Simulation summary

Formula	Case	Method	CQ(¹¹⁵In) [MHz]	Integrated spin magnetization in the atom's Voronoi volume [electrons]
cubic indium(III) oxide	Ag_In center, charge -1, spin 1/2, on the In site with 6 O at a mean 2.19 Å, about C2 symmetry, nucleus: In with 6 O at 2.09 to 2.22 Å, 3.43 Å from the atom with the most spin, mean of 2 alike	r²SCAN on HSE06 geometries	142	-0.001